DFT results

When the [Pd(C2H7NO)2]2+ cation in aqueous media (square planar, singlet, ligand bound by 2 alcohol OH and 2 amine N, protonated at coordinated alcohol O ×2; ligand, in any protonation state: ethanolamine) is calculated with ωB97M-V/SMD//B3LYP-D4 with no outer waters, the intrinsic atomic orbital charge on Pd is 0.91 e, the mean intrinsic atomic orbital charge per ethanolamine ligand is 0.54 e and the intrinsic atomic orbital charge on the most positive H is 0.443 e.